Simulation summary

Cs$_2$CdSnCl$_6$ (Fm$\bar{3}$m, #225)
functional: r²SCANh
computed band gap E$_g$: 2.74 eV

In2Ga2Sb3As (P3m1), +3% biaxial strain in the (0001) plane, other dimensions held
functional: HSE
computed band gap E$_g$: 0.00 eV

KAgZrF$_6$ (P312, #149), at 20 GPa
functional: HSE12+SOC
computed band gap E$_g$: 4.89 eV

ZnCd$_3$STe$_3$ (R3m, #160)
functional: HSE
computed band gap E$_g$: 1.14 eV

cesium hexachloroplutonate(IV) (P$\bar{3}$m1, #164), +2.4% biaxial strain in the (11-20) plane, other dimensions held
functional: HSE
computed band gap E$_g$: 3.07 eV

K$_4$HClBr$_2$ (P2/m, #10), +0.75% biaxial strain in the (001) plane
functional: GGA-PBEsol
computed band gap E$_g$: 3.73 eV

Sr$_2$MgN$_6$C$_6$O$_6$ (R$\bar{3}$, #148)
functional: HISS
computed band gap E$_g$: 6.53 eV

K2NaRhF6 (Fm-3m)
functional: HSE06@PBE
computed band gap E$_g$: 4.43 eV

MnP-type vanadium(II) sulfide
functional: HSE
computed band gap E$_g$: 0.00 eV

Sc$_2$GeTe (P6$_3$/mmc, #194), +3.6% uniaxial strain along [11-20]
functional: HSE
computed band gap E$_g$: 0.00 eV

InSbS$_4$ (P2/m, #10), -1% uniaxial strain along [010]
functional: HSE06+D3
computed band gap E$_g$: 1.18 eV

YSeCl (F$\bar{4}$3m, #216), on the lattice of LaSeCl
functional: evGW@r²SCAN
computed band gap E$_g$: 4.48 eV

LaNiPdAs$_2$ (I$\bar{4}$m2, #119)
functional: r²SCAN
computed band gap E$_g$: 0.00 eV

Sn$_2$F$_3$Cl (Cmcm, #63)
functional: DD-PBE0
computed band gap E$_g$: 4.75 eV

orthorhombic TiYB4 (Pmma, no. 51), superlattice, 2/2 stacking
functional: HSEsol
computed band gap E$_g$: 0.00 eV

GaBNAs (P$\bar{6}$m2, #187), at 0.5 GPa
functional: PBEsol+D3(BJ)
remark: doubtful: it relaxed to a cell whose proportions differ from the given one's by over 8%
computed band gap E$_g$: 0.00 eV

Cd$_2$BeSSe$_2$ (P3m1, #156)
functional: r²SCAN
computed band gap E$_g$: 1.51 eV

Hg$_4$SiGe$_3$ (Pmm2, #25)
functional: HSE
computed band gap E$_g$: 0.00 eV

Zr3Ga (P63/mmc)
functional: r²SCAN
computed band gap E$_g$: 0.00 eV

ScTi$_5$ (P$\bar{6}$2m, #189), on the lattice of ScHf5
functional: HSE
computed band gap E$_g$: 0.00 eV

KHClI (Pm, #6), at 2 GPa
functional: HSE
computed band gap E$_g$: 4.56 eV

SrCaPt2Ga (Imm2), -1.5% biaxial strain in the (010) plane
functional: r²SCAN+SOC
computed band gap E$_g$: 0.00 eV

AsTeCl (P6$_3$mc, #186), on the lattice of AsSeCl
functional: LDA (VWN)
computed band gap E$_g$: 0.74 eV

VAlB (Cmcm, #63)
functional: HSE
computed band gap E$_g$: 0.00 eV